Simulation summary

monoclinic TiZr3N4 (space group C2/m) by DFT-r2SCAN → shear elastic modulus 160 GPa, elastic modulus 400 GPa
tetragonal AlGa4Co (space group I4/mcm) by DFT-r2SCAN → shear elastic modulus 43 GPa, elastic modulus 112 GPa